Compound  Symmetry  Theory  Orientation-averaged phonon thermal conductivity at room temperature [W/mK]  κ_L perpendicular to c at room temperature [W/mK]  κ_ph ∥ c at room temperature [W/mK]  Orientation-averaged phonon thermal conductivity at room temperature for isotopically pure material [W/mK]
Cd3S2Te  P3m1  PET-OMat-S+D3(BJ) (machine-learned potential)  2.293  2.647  1.587  2.327